According to HSE06 hybrid DFT, LuV2 (P6/mmm) has a density of states within about 0.2 eV of the Fermi energy of 0.568 states/eV per atom and a mean carrier speed at the Fermi energy of 4.424 10⁵ m/s.